First-principles data

| Formula | Symmetry | Case | Functional | Result |
|---|---|---|---|---|
| K2CoF2Br2 | C2/m | Cl substituting for Br, 12.5% Cl | DFT (r2SCAN) | unit-cell edge length a 12.56 angstrom; b 3.972 angstrom; cell length c 7.327 angstrom; average bond length at the dopant site (2 nearest neighbors) 2.567 angstrom; volume change per atom -1.046 % |
| tetragonal Ti4CoPd intermetallic | P4/mmm | - | DFT (r2SCAN) | unit-cell edge length a 3.036 angstrom; cell length c 9.876 angstrom; ρ_calc 6.511 g cm⁻³; average nearest-neighbor distance 2.667 angstrom; minimum distance between any two atoms 2.606 angstrom |
| tetragonal hafnium rhodium zinc silicide HfRh4Zn2Si | P4/mmm | Sb dopant on a Si site (SbSi), 1 in every 4 substituted | DFT (r2SCAN) | unit-cell edge length a 4.201 angstrom; cell length c 6.442 angstrom; average bond length at the dopant site (8 nearest neighbors) 2.639 angstrom; volume change per atom 2.128 % |
| cubic YAu5 intermetallic | F-43m | Ni dopant on an Au site (NiAu) (6-fold site), doped with 20% nickel | DFT (r2SCAN) | unit-cell edge length a 7.563 angstrom; average bond length at the dopant site (6 nearest neighbors) 2.618 angstrom; volume change per atom -7.607 % |
| monoclinic barium tungsten oxide BaWO4 | C2/c | Nb dopant on a W site (NbW), 1 in every 4 substituted | DFT (r2SCAN) | unit-cell edge length a 8.010 angstrom; b 12.61 angstrom; cell length c 5.661 angstrom; average bond length at the dopant site (4 nearest neighbors) 1.859 angstrom; volume change per atom 0.257 % |
| Ga4PAs2Sb | Amm2 | C substituting for P, 1 in 4 | DFT (r2SCAN) | unit-cell edge length a 3.967 angstrom; b 8.082 angstrom; cell length c 11.40 angstrom; average bond length at the dopant site (4 nearest neighbors) 2.060 angstrom; volume change per atom -3.109 % |
| monoclinic ordered Hg0.4Mg0.6S0.2Te0.8 | Cm | - | DFT (r2SCAN) | unit-cell edge length a 7.814 angstrom; b 4.528 angstrom; cell length c 18.46 angstrom; ρ_calc 5.220 g cm⁻³; average nearest-neighbor distance 2.705 angstrom; mean separation ⟨d⟩ between tellurium and its 4 closest neighbors 2.795 angstrom |
| Ge2SiN4 | I41/amd | Ga substituting for Ge, 1 in 8 | DFT (r2SCAN) | unit-cell edge length a 5.707 angstrom; cell length c 8.082 angstrom; average bond length at the dopant site (6 nearest neighbors) 2.035 angstrom; volume change per atom 0.513 % |